At the r2SCAN+rVV10 level, a regular Si-O bond near the interface of monoclinic HfO2(001) on amorphous SiO2 (0.6 Å into the amorphous SiO2 from interface 1, total charge 0, reaction: Si-O + HF → Si-F + H-O) (remark: one path at one site in one model; the bonds that change differ from those named; an end point may not be fully relaxed; the path dips below its end; not checked against measurements) shows an energy of the final state relative to the neutral site alone and HF in the gas of 0.01 eV.